First-principles data

Crystal  Symmetry  Method  Result
C14H16ClNO2  P21  r2SCAN+rVV10  E_hull 193 meV/atom; E_coh 4.82 eV per atom; ρ 1.43 g/cm³
Li2PaSn3Se6  C2/m  r2SCAN+rVV10  E_hull 65 meV/atom; E_coh 4.01 eV per atom; ρ 5.83 g/cm³; DFT+SOC formation energy -0.945 eV per atom